We ran PBEsol on the TaNb3S8(1 0 0) surface (No. 65) (12.7 Å thick layer) and found that its WF is 5.01 eV.
We ran r2SCAN on an In atom occupying an Au lattice site in AuBe (No. 198) (site fraction 1/16) (remark: doubtful) and found that its energy of substitution is 0.48 eV.
We ran PW91 on a (0 0 1) slab of stishovite (SiO2) (No. 136) (6.7 Å thick layer) and found that its electron affinity χ is 4.66 eV. When SiO2 (amorphous) is measured, the electron affinity is 0.9 eV (300 K, approximate).
When Li2NbOsO6 (No. 146) is calculated with LDA, the a-axis length is 5.059 Å and the c is 13.50 Å.
When WTiMo2Te8 (No. 6) is calculated with PET-OMat-S (machine-learned potential) (remark: doubtful: it includes the strain energy of another functional's geometry), the formation enthalpy is -0.26 eV atom⁻¹.
We ran r2SCAN+D3(BJ) on Al substituting for Ge in BaGeF6 (R-3m) (under +1.6% of biaxial strain in the (0001) plane, 1 in 4) and found that its total magnetic moment per cell is 1 μB and its largest local spin magnetic moment μ_spin is 0.144 μB.
When the (010) surface of orthorhombic PtSi (Pnma) (5.5 Å film) is calculated with PET-OMat-S (machine-learned potential), the surface formation energy is 1.37 J/m^2.
We ran PBE on the In2Ga3P5(0 1 0) surface (No. 8) (8.0 Å thick layer) and found that its calculated electronic band gap is 1.34 eV. In experiments on Ga0.6In0.4P (alloy, F-43m), the band gap is 1.85 eV (approximate; 30-35 nm film made by In ion implantation of GaP(111) and annealing).
We ran PBE on the MnCoP(0 1 0) surface (No. 62) (6.9 Å thick layer) and found that its net magnetization is 1.00 μ_B/atom.
We ran PBE on the TiIrSi2(0 1 0) surface (No. 11) (6.0 Å thick layer) and found that its WF is 4.62 eV.
When a Nb atom occupying a Ta lattice site in TaTi3Si4 (No. 47) (site fraction 1/4) is calculated with vdW-DF-C09 (remark: doubtful: it includes the strain energy of another functional's geometry), the energy of substitution is -0.24 eV.
We ran LDA on a P atom occupying a Te lattice site (site 2 of 2) in InTe (No. 160) (site fraction 1/14) and found that its calculated electronic gap between occupied and empty levels is 0.000 eV.
We ran MACE-MPA-0 (machine-learned potential) on the Ni3Sn4(1 1 0) surface (No. 12) (3.9 Å thick layer) and found that its surface formation energy is 0.98 J/m^2.
When the TiSnO4(1 0 0) surface (No. 119) (5.8 Å thick layer) is calculated with PBE, the electron affinity χ is 4.28 eV.
When Cs2Cd2I5Br (No. 139) is calculated with MACE-MPA-0 (machine-learned potential) (remark: doubtful: the cell and its end members may not have kept one structure), the CsCdBr3–CsCdI3 mixing energy (Pm-3m endmembers as reference) is 2.421 meV per atom.
We ran r2SCAN+D3(BJ) on a sheet of 3R-MoS2 (R3m) (3 layers) and found that its average nearest-neighbour interatomic distance is 2.401 Å, its separation of the outermost nuclei along the surface normal is 15.44 Å and its average layer-to-layer distance is 6.165 Å.
When KLiTa2O6 (No. 146) is calculated with HSE06@PBE, the calculated electronic band gap is 4.45 eV.
We ran PBE on a two-dimensional crystal of SbNbSe4 (No. 10) (3 layers thick) and found that its N(E) within ~0.2 eV of E_F is 0.192 states/eV per atom.
We ran PBEsol on a neutral Zn vacancy (site 3 of 5) in CdZn5Se5Te (Cm) (36-atom cell) and found that its calculated max. energy gap near E_F is 1.071 eV and its calculated electronic gap between occupied and empty levels is 0.000 eV.
When SrZn4Cu (No. 65) is calculated with r2SCAN, the N(E) within ~0.4 eV of E_F is 0.423 states/eV per atom.
When a (11-20) film of MgZn4S5 (about 8 Å thick (on the ordered crystal's own axes)) is calculated with PBEsol, the electron affinity χ is 3.64 eV.
We ran PBE on a neutral Nb vacancy defect in B-Nb2O5 (28-atom supercell) (remark: doubtful) and found that its largest local spin magnetic moment μ_spin is 1.104 μB.
When K2SbNbO6 (Fm-3m) is calculated with LDA, the atomic volume is 12.3 Å3/atom.
We ran r2SCAN on Ti3V2Si3 (P63/mcm) and found that its N(E) within ~0.4 eV of E_F is 0.622 states/eV per atom.